Calculated properties

[r2SCAN-D4/SMD//B3LYP-D4] acidic hydrolysis of Si(SiH3)3–F (a cluster model for Si after halogen-based etching) at its Si–F bond by H3O⁺ in water, 4 additional explicit H₂O, etchant at 1 mol L⁻¹, alternative pathway (direct, no adduct) rather than the lowest found (remark: this method missed its lab check; probably too high, as the hydronium must stay beside the bond): free energy of activation ΔG_act (25 °C, max. rise from reactants or any prior minimum) = 72.2 kJ mol⁻¹
[ωB97M-V/SMD//B3LYP-D4] the aqueous cleavage of the Sn-N bond of Sn(OH)3-NHSn(OH)3 (a cluster model of the oxidised surface of a nitride of Sn) by HF2⁻, 3 further explicit waters, etchant at 1 mol/L, a path on which the metal first binds the new group (remark: this method missed its lab check; the metal has fewer neighbors than in many solids, so may react far more easily than its film; the metal may hold too few waters; ωB97M-V's barriers on metals are below measured ones; forms with a further bridge, which can be much lower, were left out): free energy of activation ΔG_act (25 °C, max. rise from reactants or any prior minimum) = 71.2 kJ mol⁻¹, log₁₀(k_TST/s⁻¹) per bond (25 °C, [etchant] = 1 M) = 0.3
[ωB97M-V/C-PCM//B3LYP-D4] SiO2 etching by aqueous HF2⁻ plus NH4⁺ (cluster Si(OSiH3)2(OH)-OH, Si-O bond broken), 1 M pre-complexed etchant, +3 explicit H2O, associative route (remark: this method missed its lab check): free energy of activation ΔG_act (25 °C, max. rise from reactants or any prior minimum) = 64.3 kJ mol⁻¹, base-10 logarithm of the per-bond Eyring rate in s⁻¹ at 25 °C and a pre-associated etchant concentration of 1 mol L⁻¹ = 1.5
[ωB97M-V/C-PCM//B3LYP-D4] the aqueous cleavage of the Si-O bond of Si(CH3)(OH)2-OSiH3 (a cluster model of a low-k organosilicate) by HF, 2 further explicit waters, etchant at 1 mol/L, associative path (remark: this method missed its lab check): free energy of activation ΔG_act (25 °C, max. rise from reactants or any prior minimum) = 81.2 kJ mol⁻¹, log₁₀(k_TST/s⁻¹) per bond (25 °C, [etchant] = 1 M) = -1.4
[ωB97M-V/C-PCM//B3LYP-D4] the aqueous cleavage of the Si-O bond of SiH2(GeH3)-OH (a cluster model of SiGe) by water (helped by H3PO4), 3 further explicit waters, etchant at 1 mol/L, associative path (remark: this method missed its lab check): free energy of activation ΔG_act (25 °C, max. rise from reactants or any prior minimum) = 70.5 kJ mol⁻¹, log₁₀(k_TST/s⁻¹) per bond (25 °C, [etchant] = 1 M) = 0.4
[r2SCAN-D4/SMD//B3LYP-D4] OH⁻-mediated Zr–O bond scission in the ZrO2 model cluster Zr(OH)3-OZr(OH)3 in water, reactants plus 4 explicit H2O, etchant conc. 1 M, hydrolysis route (remark: this method missed its lab check; the metal has fewer neighbors than in many solids, so may react far more easily than its film; the metal may hold too few waters; ωB97M-V's barriers on metals are below measured ones; forms with a further bridge, which can be much lower, were left out): free energy of activation ΔG_act (25 °C, max. rise from reactants or any prior minimum) = 39.2 kJ mol⁻¹, log₁₀(k_TST/s⁻¹) per bond (25 °C, [etchant] = 1 M) = 5.9
[ωB97M-V/SMD//B3LYP-D4] Ge(OH)3-GeH3 as a germanium cluster model, Ge-Ge bond oxidized by H2O2(aq) with F⁻(aq), stepwise oxidation mechanism, with 3 additional explicit waters, etchant as a preformed complex at 1 M (remark: this method missed its lab check; probably too high, as this functional overestimates saddles with a long O-O bond; ωB97M-V's barriers for Ge and SiGe are far above those from measured etch rates): free energy of activation ΔG_act (25 °C, max. rise from reactants or any prior minimum) = 120.1 kJ mol⁻¹, base-10 logarithm of the per-bond Eyring rate in s⁻¹ at 25 °C and a pre-associated etchant concentration of 1 mol L⁻¹ = -8.3
[ωB97M-V/SMD//B3LYP-D4] aqueous-phase hydrolysis of the Sc-N linkage by water in the ScCl2(H2O)-NHSc(OH)2(H2O) cluster representing ScN, extra explicit H2O: 3, medium: pure water, reaction: hydrolysis (remark: this method missed its lab check; the metal has fewer neighbors than in many solids, so may react far more easily than its film; the metal may hold too few waters; ωB97M-V's barriers on metals are below measured ones; forms with a further bridge, which can be much lower, were left out): free energy of activation ΔG_act (25 °C, max. rise from reactants or any prior minimum) = 68.6 kJ mol⁻¹, base-10 logarithm of the per-bond Eyring rate (s⁻¹) in neat water at 25 °C = 0.8
[PBE0-D3(BJ)/SMD//B3LYP-D4] HF-mediated cleavage, with H3PO4, of the Si–O bond in the SiO_xN_y cluster Si(NH2)2(OH)–OSiH3 in aqueous solution, 3 extra explicit H2O, [preassociated etchant] = 1 M, associative alternative to the lowest-energy path found (remark: this method missed its lab check): free energy of activation ΔG_act (25 °C, max. rise from reactants or any prior minimum) = 64.6 kJ mol⁻¹
[ωB97M-V/C-PCM//B3LYP-D4] the aqueous cleavage of the Ta-O bond of TaO(OH)2-OTaO(OH)2 (a cluster model of Ta2O5) by acid hydrolysis with H3O⁺, 3 further explicit waters, etchant at 1 mol/L, hydrolysis (remark: this method missed its lab check; the metal has fewer neighbors than in many solids, so may react far more easily than its film; the metal may hold too few waters; ωB97M-V's barriers on metals are below measured ones; forms with a further bridge, which can be much lower, were left out): free energy of activation ΔG_act (25 °C, max. rise from reactants or any prior minimum) = 79.5 kJ mol⁻¹, log₁₀(k_TST/s⁻¹) per bond (25 °C, [etchant] = 1 M) = -1.1
[PBE0-D3(BJ)/SMD//B3LYP-D4] scission of the Hf–O linkage in Hf(OH)3–OY(OH)2(H2O) (cluster representing doped or mixed HfO2) by H2O2 in water, with no O–O cleavage of the etchant, extra explicit H2O: 3, etchant: 1 mol/L, path: alternative to lowest found, mechanism: metal binds incoming group first (remark: this method missed its lab check; the metal has fewer neighbors than in many solids, so may react far more easily than its film; the metal may hold too few waters; ωB97M-V's barriers on metals are below measured ones; forms with a further bridge, which can be much lower, were left out): free energy of activation ΔG_act (25 °C, max. rise from reactants or any prior minimum) = 59.0 kJ mol⁻¹
[r2SCAN-D4/SMD//B3LYP-D4] aqueous cleavage of the Ti-N bond of Ti(OOH)(OH)2-NHTi(OH)3 (a cluster model of titanium nitride in peroxide) by HO2⁻ (keeping its O-O bond), 3 additional explicit water molecules, 1 M etchant, pathway in which the metal first binds the incoming group (remark: this method missed its lab check; the metal has fewer neighbors than in many solids, so may react far more easily than its film; the metal may hold too few waters; ωB97M-V's barriers on metals are below measured ones; forms with a further bridge, which can be much lower, were left out): free energy of activation ΔG_act (25 °C, max. rise from reactants or any prior minimum) = 37.7 kJ mol⁻¹, log₁₀(k_TST/s⁻¹) per bond (25 °C, [etchant] = 1 M) = 6.2
[ωB97M-V/C-PCM//B3LYP-D4] the aqueous oxidation of the Ge-Si bond of Ge(OH)3-SiH3 (a cluster model of SiGe) by H2O2 with F⁻, 3 further explicit waters, etchant at 1 mol/L, its parts already together, multistep oxidation (remark: this method missed its lab check; B3LYP-D4 and ωB97M-V disagree, so the saddle may be misplaced; ωB97M-V's barriers for Ge and SiGe are far above those from measured etch rates): free energy of activation ΔG_act (25 °C, max. rise from reactants or any prior minimum) = 95.2 kJ mol⁻¹, base-10 logarithm of the per-bond Eyring rate in s⁻¹ at 25 °C and a pre-associated etchant concentration of 1 mol L⁻¹ = -3.9
[DLPNO-CCSD(T)/CBS//B3LYP-D4 plus ωB97M-V/SMD solvation] reaction of water with Si(SiH3)3-Cl (a cluster model for silicon previously etched with a halogen) that breaks the Si-Cl bond in aqueous solution, cluster-continuum, 1 added explicit waters, pure H2O, direct pathway without adduct intermediate (remark: this method missed its lab check; rough, as its top isn't a saddle; a lower path may exist): free energy of activation ΔG_act (25 °C, max. rise from reactants or any prior minimum) = 98.6 kJ mol⁻¹, base-10 logarithm of the per-bond Eyring rate (s⁻¹) in neat water at 25 °C = -4.5
[DLPNO-CCSD(T)/CBS//B3LYP-D4 plus ωB97M-V/SMD solvation] the aqueous cleavage of the Si-As bond of SiF3-AsH2 (a cluster model of arsenic-doped silicon) by water, 3 further explicit waters, in pure water, associative path (remark: this method missed its lab check): free energy of activation ΔG_act (25 °C, max. rise from reactants or any prior minimum) = 68.1 kJ mol⁻¹, base-10 logarithm of the per-bond Eyring rate (s⁻¹) in neat water at 25 °C = 0.9
[ωB97M-V/SMD//B3LYP-D4] the aqueous oxidation of the Si-Si bond of SiF2-Si on an edge of a ten-atom cage cut from silicon and capped with H, as on a (100) face (a cluster model of silicon) by H2O2 with HCl, 3 further explicit waters, etchant at 1 mol/L, its parts already together, an alternative to the lowest path found, one-step oxidation (remark: this method missed its lab check): free energy of activation ΔG_act (25 °C, max. rise from reactants or any prior minimum) = 80.2 kJ mol⁻¹
[PBE0-D3(BJ)/SMD//B3LYP-D4] aqueous cleavage of the Si-O bond of Si(OH)2-O in the ring Si(OH)2O(SiH2O)3 (a cluster model of SiO2) by HO2⁻ (keeping its O-O bond), 1 M etchant, 3 more waters treated explicitly, associative channel (remark: this method missed its lab check): free energy of activation ΔG_act (25 °C, max. rise from reactants or any prior minimum) = 62.5 kJ mol⁻¹, log₁₀(k_TST/s⁻¹) per bond (25 °C, [etchant] = 1 M) = 1.8
[ωB97M-V/SMD//B3LYP-D4] HF-induced splitting of HfF3-OHf(OH)3 (HfO2 model cluster) at its Hf–O bond under aqueous conditions, extra explicit H2O: 3, etchant: 1 mol/L, path: alternative to lowest found, mechanism: metal binds incoming group first (remark: this method missed its lab check; the metal has fewer neighbors than in many solids, so may react far more easily than its film; the metal may hold too few waters; ωB97M-V's barriers on metals are below measured ones; forms with a further bridge, which can be much lower, were left out): free energy of activation ΔG_act (25 °C, max. rise from reactants or any prior minimum) = 65.6 kJ mol⁻¹
[PBE0-D3(BJ)/SMD//B3LYP-D4] aqueous cleavage of the Ga-O bond of Ga(OH)2(H2O)-OIn(OH)2(H2O) (a cluster model of an oxide of In, Ga, Zn or Sn, such as IGZO or ITO) by HF with H3O⁺, route starting with metal binding of the new group, in 1 M pre-associated etchant with 3 extra explicit solvent waters (remark: this method missed its lab check; the metal has fewer neighbors than in many solids, so may react far more easily than its film; the metal may hold too few waters; ωB97M-V's barriers on metals are below measured ones; forms with a further bridge, which can be much lower, were left out): free energy of activation ΔG_act (25 °C, max. rise from reactants or any prior minimum) = 35.0 kJ mol⁻¹, base-10 logarithm of the per-bond Eyring rate in s⁻¹ at 25 °C and a pre-associated etchant concentration of 1 mol L⁻¹ = 6.7
[PBE0-D3(BJ)/SMD//B3LYP-D4] the aqueous cleavage of the Si-N bond of Si(NHSiH3)3-NH2 (a cluster model of silicon nitride) by HO2⁻ (keeping its O-O bond), 3 further explicit waters, etchant at 1 mol/L, associative path (remark: this method missed its lab check; ωB97M-V's Si-N barriers are far below those from measured etch rates): free energy of activation ΔG_act (25 °C, max. rise from reactants or any prior minimum) = 41.3 kJ mol⁻¹, log₁₀(k_TST/s⁻¹) per bond (25 °C, [etchant] = 1 M) = 5.6
[ωB97M-V/SMD//B3LYP-D4] OH⁻-induced Si–O bond scission in Si(CH3)F2–OSiH3 (low-k OSG cluster model) in aqueous solution, 1 M etchant, 3 more waters treated explicitly, associative channel (remark: this method missed its lab check): free energy of activation ΔG_act (25 °C, max. rise from reactants or any prior minimum) = 51.0 kJ mol⁻¹, log₁₀(k_TST/s⁻¹) per bond (25 °C, [etchant] = 1 M) = 3.9
[r2SCAN-D4/SMD//B3LYP-D4] H3PO4-induced splitting of SiF3-N(CH3)2 (SiCN model cluster) at its Si–N bond under aqueous conditions, extra explicit waters: 3, etchant: 1 M, mechanism: associative, path: alternative to the lowest found (remark: this method missed its lab check; ωB97M-V's Si-N barriers are far below those from measured etch rates): free energy of activation ΔG_act (25 °C, max. rise from reactants or any prior minimum) = 74.1 kJ mol⁻¹
[r2SCAN-D4/SMD//B3LYP-D4] aqueous H3PO4-mediated cleavage of Si-O in SiF3-OAl(OH)3⁻, a cluster mimicking Al silicate, 1 M etchant, 3 more waters treated explicitly, associative channel (remark: this method missed its lab check; the metal has fewer neighbors than in many solids, so may react far more easily than its film; the metal may hold too few waters; forms with a further bridge, which can be much lower, were left out): free energy of activation ΔG_act (25 °C, max. rise from reactants or any prior minimum) = 44.3 kJ mol⁻¹, log₁₀(k_TST/s⁻¹) per bond (25 °C, [etchant] = 1 M) = 5.0
[ωB97M-V/C-PCM//B3LYP-D4] aqueous cleavage of the Si-O bond of Si(CH3)2-O in the ring Si(CH3)2O(SiH2O)3 (a cluster model of a low-k organosilicate) by HF with H3O⁺, direct mechanism with no adduct intermediate, 3 additional explicit waters, preformed etchant complex at 1 mol/L (remark: this method missed its lab check): free energy of activation ΔG_act (25 °C, max. rise from reactants or any prior minimum) = 97.0 kJ mol⁻¹, base-10 logarithm of the per-bond Eyring rate in s⁻¹ at 25 °C and a pre-associated etchant concentration of 1 mol L⁻¹ = -4.2
[ωB97M-V/C-PCM//B3LYP-D4] H3PO4-induced splitting of Sc(OH)2(H2O)-OSc(OH)2(H2O) (Sc2O3 model cluster) at its Sc–O bond under aqueous conditions, 3 additional explicit water molecules, 1 M etchant, pathway in which the metal first binds the incoming group (remark: this method missed its lab check; the metal has fewer neighbors than in many solids, so may react far more easily than its film; the metal may hold too few waters; ωB97M-V's barriers on metals are below measured ones; forms with a further bridge, which can be much lower, were left out): ΔG‡ at 25 °C (maximum rise in G from the reactants or any prior on- or off-path minimum) = 43.2 kJ mol⁻¹, log₁₀(k_TST/s⁻¹) per bond (25 °C, [etchant] = 1 M) = 5.2
[ωB97M-V/SMD//B3LYP-D4] breaking of the silicon-silicon bond in Si(SiH3)(OH)2-SiH3 (a molecular model of silicon) by the HF2⁻ ion in water, microsolvated with 1 extra H2O, 1 mol·L⁻¹ etchant, associative (via adduct) (remark: this method missed its lab check; with so few waters the barrier may be far off): free energy of activation ΔG_act (25 °C, max. rise from reactants or any prior minimum) = 51.7 kJ mol⁻¹, log₁₀(k_TST/s⁻¹) per bond (25 °C, [etchant] = 1 M) = 3.7, base-10 logarithm of the second-order rate constant per bond in L/(mol·s) from the Eyring equation at 25 °C and infinite dilution = 3.7
[ωB97M-V/SMD//B3LYP-D4] HCl-induced splitting of TaO(OH)2-OTaO(OH)2 (Ta2O5 model cluster) at its Ta–O bond under aqueous conditions, route starting with metal binding of the new group, in 1 M pre-associated etchant with 3 extra explicit solvent waters (remark: this method missed its lab check; rough, as its top isn't a saddle; the metal has fewer neighbors than in many solids, so may react far more easily than its film; the metal may hold too few waters; ωB97M-V's barriers on metals are below measured ones; forms with a further bridge, which can be much lower, were left out): ΔG‡ at 25 °C (maximum rise in G from the reactants or any prior on- or off-path minimum) = 64.0 kJ mol⁻¹, base-10 logarithm of the per-bond Eyring rate in s⁻¹ at 25 °C and a pre-associated etchant concentration of 1 mol L⁻¹ = 1.6
[PBE0-D3(BJ)/SMD//B3LYP-D4] aqueous HF2⁻ etching of the Si–O bond in Si(C(CH3)3)(OH)2-OSiH3, a cluster model of a low-κ film or silane monolayer, 1 M etchant, 3 more waters treated explicitly, associative channel (remark: this method missed its lab check): free energy of activation ΔG_act (25 °C, max. rise from reactants or any prior minimum) = 77.8 kJ mol⁻¹, log₁₀(k_TST/s⁻¹) per bond (25 °C, [etchant] = 1 M) = -0.8
[DLPNO-CCSD(T)/CBS//B3LYP-D4 plus ωB97M-V/SMD solvation] the aqueous cleavage of the Si-H bond of SiH2(CH3)-H (a cluster model of hydrogen-rich SiC or SiCO) by HF2⁻, 3 further explicit waters, etchant at 1 mol/L, an alternative to the lowest path found, direct path with no adduct (remark: this method missed its lab check): free energy of activation ΔG_act (25 °C, max. rise from reactants or any prior minimum) = 90.8 kJ mol⁻¹
[ωB97M-V/C-PCM//B3LYP-D4] HF-induced splitting of GeH2(SiH3)-SiH3 (SiGe model cluster) at its Ge–Si bond under aqueous conditions, 6 additional explicit water molecules, 1 M etchant, direct pathway without adduct formation (remark: this method missed its lab check; ωB97M-V's barriers for Ge and SiGe are far above those from measured etch rates): free energy of activation ΔG_act (25 °C, max. rise from reactants or any prior minimum) = 178.3 kJ mol⁻¹, log₁₀(k_TST/s⁻¹) per bond (25 °C, [etchant] = 1 M) = -18.4
[ωB97M-V/SMD//B3LYP-D4] Si–N bond cleavage by aqueous OH⁻ in the silicon nitride cluster model Si(OH)3-NHSiH3, 1 M etchant, 2 more waters treated explicitly, associative channel (remark: this method missed its lab check; ωB97M-V's Si-N barriers are far below those from measured etch rates): free energy of activation ΔG_act (25 °C, max. rise from reactants or any prior minimum) = 53.4 kJ mol⁻¹, log₁₀(k_TST/s⁻¹) per bond (25 °C, [etchant] = 1 M) = 3.4, base-10 logarithm of the second-order rate constant per bond in L/(mol·s) from the Eyring equation at 25 °C and infinite dilution = 6.8
[ωB97M-V/SMD//B3LYP-D4] the aqueous cleavage of the Si-Si bond of Si(OH)F-Si on an edge of a ten-atom cage cut from silicon and capped with H, as on a (100) face (a cluster model of silicon) by acid hydrolysis with H3O⁺, 3 further explicit waters, etchant at 1 mol/L, associative path (remark: this method missed its lab check; probably too high, as the hydronium must stay beside the bond): free energy of activation ΔG_act (25 °C, max. rise from reactants or any prior minimum) = 119.1 kJ mol⁻¹, log₁₀(k_TST/s⁻¹) per bond (25 °C, [etchant] = 1 M) = -8.1, base-10 logarithm of the second-order rate constant per bond in L/(mol·s) from the Eyring equation at 25 °C and infinite dilution = -8.1